Simulation summary

With HSE06, as a correction to r2SCAN+rVV10, we obtain for the (110) surface of half-Heusler TiPtSn [F-43m] (against: CdTe) an ionisation energy by HSE06 of 4.87 eV and an electron affinity by HSE06 of 3.56 eV.
Calculations on barium tetrafluorostannate(001) [P4/nmm] with HSE06, as a correction to r2SCAN+rVV10 yield an ionisation energy by HSE06 of 6.11 eV and an electron affinity by HSE06 at the most stable face of 1.69 eV.
Calculations on tantalum borate(100) [I4_1/amd] (against: InP) with HSE06, as a correction to r2SCAN yield an ionisation energy by HSE06 of 9.02 eV and an electron affinity by HSE06 of 3.76 eV.
Calculations on chalcopyrite zinc silicon arsenide(110) with HSE06, as a correction to r2SCAN+rVV10 yield an ionisation energy by HSE06 of 5.37 eV and an electron affinity by HSE06 of 3.68 eV.
Calculations on strontium tantalum oxynitride(201) [P4/mmm] with HSE06, as a correction to r2SCAN+rVV10 (remark: about 0.5 eV more on a face of like energy) yield an ionisation energy by HSE06 of 4.95 eV and an electron affinity by HSE06 at the most stable face of 3.33 eV.
Calculations on Zn2InSbO6(11-20) [R3] (against: water) with HSE06, as a correction to r2SCAN+rVV10 yield an ionisation energy by HSE06 of 8.43 eV and an electron affinity by HSE06 of 5.28 eV.
With HSE06, as a correction to r2SCAN+rVV10, we obtain for the (011) surface of LiAgInF5 [C2/c] (remark: a learned potential puts a cut that couldn't be used 0.12 J/m² lower) an ionisation energy by HSE06 of 8.16 eV and an electron affinity by HSE06 of 4.13 eV.
With HSE06, as a correction to r2SCAN+rVV10, we obtain for the (110) surface of MgBeSi2P4 [I-4] (remark: from the mean of two faces 0.8 eV apart) an ionisation energy by HSE06 of 5.95 eV and an electron affinity by HSE06 at the most stable face of 3.99 eV.
With HSE06, as a correction to r2SCAN+U+rVV10, we obtain for the (101) surface of SrMn2F6 [Pnma] (remark: edges about 0.3 eV deeper on a face of like energy) an ionisation energy by HSE06 of 6.46 eV and an electron affinity by HSE06 at the most stable face of 1.21 eV.
Calculations on Sn5(BF4)F9(001) [P2_1/c] with HSE06, as a correction to r2SCAN+rVV10 yield an ionisation energy by HSE06 of 7.07 eV and an electron affinity by HSE06 of 2.14 eV.
Calculations on Ag2CdSiTe2Se2(100) [C2] with HSE06, as a correction to r2SCAN+rVV10 yield an ionisation energy by HSE06 of 5.23 eV and an electron affinity by HSE06 at the most stable face of 3.78 eV.
With HSE06, as a correction to r2SCAN+rVV10, we obtain for Ga2SiTe(110) [I-42d] an ionisation energy by HSE06 of 5.08 eV and an electron affinity by HSE06 of 3.66 eV.
With HSE06, as a correction to r2SCAN+rVV10, we obtain for sodium orthovanadate(010) [Pmn2_1] (remark: about 0.4 eV less on a face of like energy) an ionisation energy by HSE06 of 6.28 eV and an electron affinity by HSE06 at the most stable face of 0.52 eV.
With HSE06, as a correction to r2SCAN+rVV10, we obtain for defect chalcopyrite zinc gallium telluride(102) an ionisation energy by HSE06 of 5.58 eV and an electron affinity by HSE06 of 3.93 eV.
With HSE06, as a correction to r2SCAN, we obtain for Cu2CdGeTe3Se(221) [Cm] an ionisation energy by HSE06 of 5.32 eV and an electron affinity by HSE06 of 4.59 eV.
With HSE06, as a correction to r2SCAN+rVV10, we obtain for the (001) surface of AgHg2GaS4 [I-42m] an ionisation energy by HSE06 of 5.95 eV and an electron affinity by HSE06 at the most stable face of 4.73 eV.